Calculated properties

We ran r2SCAN+rVV10 on initially bare (110)-oriented rutile TiO2 after replacement of 7.8 × 10¹⁴ O atoms/cm² with 2 F per atom removed (1.15 nm² slab cell) (remark: a rebuilt layer, which a real surface needn't reach; from a provisional projection; sensitive to the slab's thickness) and found that its average ICOHP of the intact Ti–O back bonds before surface modification (lifted surface Ti bonded to 4 added F) is -6.06 eV and its mean ICOHP of unbroken Ti–O backbonds after surface modification (lifted surface Ti bound to 4 added F) is -5.72 eV.
We ran r2SCAN+rVV10 on a rearranged form of amorphous SiO2 with free OH, after adsorbing 5.5 HF per nm² (1.45 nm² cell) (remark: a rebuilt layer, which a real surface needn't reach; from a provisional projection; one patch of a glass that a learned potential made) and found that its pre-modification mean ICOHP of the back bonds to O that survive, at surface Si that becomes bonded to 1 added F is -8.66 eV and its final-state average ICOHP of the unbroken back bonds to O of surface Si atoms having 1 added F neighbors is -9.29 eV.
We ran r2SCAN+rVV10 on an otherwise bare amorphous Al2O3 slab carrying 2.7 adsorbed HF per nm² (1.11 nm² slab cell) (remark: a rebuilt layer, which a real surface needn't reach; from a provisional projection; one patch of a glass that a learned potential made) and found that its average ICOHP of the intact Al–O back bonds before surface modification (lifted surface Al bonded to 1 added F) is -5.96 eV and its mean ICOHP of unbroken Al–O backbonds after surface modification (lifted surface Al bound to 1 added F) is -5.78 eV.
We ran r2SCAN+rVV10 on an otherwise bare amorphous InGaZnO4 slab carrying 7.7 adsorbed HBr per nm² (1.16 nm² slab cell) (remark: a rebuilt layer, which a real surface needn't reach; from a provisional projection; one patch of a glass that a learned potential made) and found that its pre-modification mean ICOHP of the back bonds to O that survive, at surface Ga that becomes bonded to 1 added Br is -5.95 eV and its final-state average ICOHP of the unbroken back bonds to O of surface Ga atoms having 1 added Br neighbors is -5.31 eV.
When hydroxylated monoclinic HfO2(-111) at 2.3 terminal and 2.3 bridging OH per 100 Å², after adsorbing 0.8 HF per 100 Å² (1.31 nm² slab cell) is calculated with r2SCAN+rVV10 (remark: from a provisional projection), the pre-modification mean ICOHP of the back bonds to O that survive, at surface Hf that becomes bonded to 1 added F is -4.87 eV and the final-state average ICOHP of the unbroken back bonds to O of surface Hf atoms having 1 added F neighbors is -4.08 eV.
When hydroxylated β-Ga2O3(010) (5.8 terminal and 5.8 bridging OH/nm²) after adsorption of 4.4 HF/nm² (1.37 nm² slab cell) is calculated with r2SCAN+rVV10 (remark: from a provisional projection), the pre-modification mean ICOHP of the back bonds to O that survive, at surface Ga that becomes bonded to 1 added F is -4.88 eV and the final-state average ICOHP of the unbroken back bonds to O of surface Ga atoms having 1 added F neighbors is -4.68 eV.
We ran r2SCAN+rVV10 on HF/In2O3(111) (bixbyite phase, coverage 10.1 nm⁻², clean starting surface) (1.78 nm² slab cell) (remark: a rebuilt layer, which a real surface needn't reach; from a provisional projection) and found that its pre-modification mean ICOHP of the back bonds to O that survive, at surface In that becomes bonded to 2 added F is -3.57 eV and its final-state average ICOHP of the unbroken back bonds to O of surface In atoms having 2 added F neighbors is -3.26 eV.